DFT results

compound & symmetry & system & theory & calculated largest energy gap near the Fermi level [eV] & calculated E$_{gap}$ (HOMO-LUMO) [eV] \\
\hline
Pb3CdSn2S6 & P-1 & Bi substituting for Pb (site 1 of 2), 1 in 9 & HSE06 & 0.708 & 0.000 \\